First-principles data

With transition-state theory on r2SCAN+rVV10 (no better than guessing on published processes), we obtain for the initial uptake of RuO4 after the inhibitor trimethoxy(propyl)silane (100 Pa; a full layer wherever it stays) on bare Ru(0001) against SiOCH (modelled by methylated amorphous SiO2 with 2.8 Si-CH3 and 1.4 OH per nm²) (gas-phase precursor at a pressure of 10 Pa) (remark: this method missed its lab check on sticking probabilities; first steps on ideal surfaces, not a film's selectivity; one patch of a glass that a learned potential made; the slab may have a lower form; this approach missed its lab check on selectivity; uptake on Ru(0001) may be too high; uptake on SiOCH may be too low) a log10 of the Ru(0001)/SiOCH uptake rate ratio at 150 °C of 13.2, a log10 of the Ru(0001)/SiOCH uptake rate ratio at 250 °C of 11.5 and a log10 of the Ru(0001)/SiOCH uptake rate ratio at 350 °C of 10.2.